Computed values

We ran DFT (LDA) on Nb6Pt3CuNi2 in C2/m (at 10 GPa) and found that its density of states within about 0.4 eV of the Fermi level is 0.663 states/eV per atom.
When trigonal H<sub>2</sub>SeSr<sub>2</sub> in P-3m1, trigonal is calculated with WC, the hole mass (harmonic mean over directions) is 0.535 m_e.
We ran DFT-HSE06 on tetragonal AlGa<sub>2</sub>P<sub>2</sub>Sb in I-4m2, tetragonal and found that its computed band gap is 1.32 eV.
When orthorhombic AlNPSb in P222<sub>1</sub>, orthorhombic is calculated with DFT (LDA), the computed band gap is 0.00 eV.
When cubic PPd<sub>2</sub> in Fm-3m, cubic (at the lattice parameters of Cu<sub>2</sub>P) is calculated with PET-OMat-S (machine-learned potential), the lowest optical phonon at the zone centre (negative if imaginary) is 216.6 cm⁻¹.
When monoclinic LaNa<sub>2</sub>S<sub>3</sub>ScSe in Pm, monoclinic ((010)-plane biaxial strain: -1%) is calculated with WC, the energy relative to the unstrained cell is 1.375 meV/atom and the mean in-plane stress, positive in tension is -0.950 GPa.
When Al3As2Sb in P3m1 (at 4 GPa) is calculated with DFT-r2SCAN (remark: without LO-TO splitting), the top optical phonon is 404 cm⁻¹.
When trigonal As<sub>2</sub>H<sub>2</sub>O<sub>6</sub>Zr in P-3, trigonal is calculated with DFT (LDA), the bulk modulus is 35 GPa.
We ran r²SCAN+rVV10 on monoclinic STe<sub>5</sub>W<sub>3</sub> in Cm, monoclinic and found that its volume is 24.8 Å³ per atom.
When tetragonal Ge<sub>2</sub>Si<sub>3</sub>Sn in I-4m2, tetragonal (uniaxial strain ε = -3.6% along [001]) is calculated with DFT-r2SCAN, the lowest optical phonon at the zone centre (negative if imaginary) is 66.42 cm⁻¹, the mean lattice thermal conductivity at 300 K is 30.06 W/(m K), the lattice thermal conductivity across the c axis at 300 K is 35.74 W/(m K) and the mean lattice thermal conductivity at 300 K with a single isotope of each element is 33.40 W/(m K).
We ran CHGNet 0.3.0 (machine-learned potential) on ZnO in F-43m (-0.8% uniaxial strain along [110]) and found that its energy relative to the unstrained cell is 0.234 meV/atom and its uniaxial stress, positive in tension is -0.723 GPa.
We ran DFT-r2SCAN on tetragonal Al<sub>3</sub>Ta<sub>2</sub> in P4/m, tetragonal and found that its energy of formation is -0.29 eV per atom. As measured, Al3Ta2 (phase not stated) has a formation enthalpy of -94.6 kJ/mol (298 K, Knudsen effusion mass spectrometry).
When Hf2PtNiGe2 in R3m is calculated with DFT-r2SCAN, the lowest optical phonon at the zone centre (negative if imaginary) is 87.97 cm⁻¹.
We ran DFT-PBEsol on tetragonal Ga<sub>3</sub>V in I4/mmm, tetragonal and found that its computed band gap is 0.00 eV.
We ran PET-OMAD-S (machine-learned potential) on tetragonal LiRbSe in P4/nmm, tetragonal and found that its bulk modulus is 23 GPa.
When tetragonal CaPd<sub>2</sub>Zn<sub>2</sub> in I4/mmm, tetragonal is calculated with DFT-HSE06, the energy of formation is -0.63 eV per atom.
We ran DFT-r2SCAN on trigonal Au<sub>2</sub>CrO<sub>2</sub> in P-3m1, trigonal ((0001)-plane biaxial strain: -0.5%) (remark: doubtful) and found that its density of states within about 0.2 eV of the Fermi level is 0.367 states/eV per atom.
We ran DFT (LDA) on W3NbC2N2 in Pmm2 and found that its density of states within about 0.2 eV of the Fermi level is 0.257 states/eV per atom.
We ran rVV10 on Hf2TiS3Se3 in P3m1 and found that its lattice constant a is 3.668 Å, its lattice constant c is 17.94 Å, its density is 5.863 g/cm³ and its mean distance to the nearest neighbour is 2.575 Å.
When orthorhombic La<sub>2</sub>Se<sub>3</sub> in Pnma, orthorhombic is calculated with DFT (LDA) (remark: doubtful: it includes the strain energy of another functional's geometry), the energy of formation is -2.03 eV per atom. Experiment gives La2Se3 (I-43d) a formation enthalpy of -933.5 kJ/mol.
We ran DFT-r2SCAN on orthorhombic GeMgO<sub>4</sub>Zn in Imma, orthorhombic and found that its volume is 10.2 Å³ per atom.
We ran HSE06+D3 on solid hydrogen peroxide (HO) (at a pressure of 4 GPa) (remark: without LO-TO splitting) and found that its top optical phonon is 3357 cm⁻¹.
We ran DFT-PBEsol on tetragonal SnTiZr in P4/nmm, tetragonal and found that its bulk modulus is 118 GPa.
We ran rVV10 on monoclinic GeNi<sub>2</sub>O<sub>6</sub> in C2/m, monoclinic and found that its lowest optical phonon at the zone centre (negative if imaginary) is 138.0 cm⁻¹.